Simulation summary

With PBE, we obtain for a 2D sheet of ordered Sn$_{0.5}$Ge$_{1.5}$NBr a mixing energy relative to isostructural Sn$_{2}$NBr and Ge$_{2}$NBr sheets of 13.53 meV atom⁻¹.